DFT results

With r2SCAN+rVV10, we obtain for a single Mo adatom on a 1-ML pseudomorphic Ir overlayer on Cu(111) (remark: the added element's arrangement is assumed) a closest Ir separation at the diffusion saddle point (lowest-barrier hop) of 2.35 angstrom, a height above the topmost atom of the clean surface at the saddle point of the lowest-barrier hop of 2.10 angstrom, a QTAIM (Bader) charge at the saddle point of the lowest-barrier hop of 0.86 e and a magnitude of the adatom's Hirshfeld spin moment at the transition state of the lowest-barrier hop of 0.00 μB. With r2SCAN+rVV10, we obtain for Ir/Ir(111), single adatom at an A-type step with alternating Ir and Bi edge atoms (remark: the adatom is metastable, as it's lower once it enters or rearranges the surface; the added element's arrangement is assumed) a first-neighbour Ir distance at the step foot of 2.48 angstrom, a Bader atomic charge at the step foot of -0.18 e and a magnitude of the Hirshfeld-partitioned spin moment at the step foot of 0.00 μB.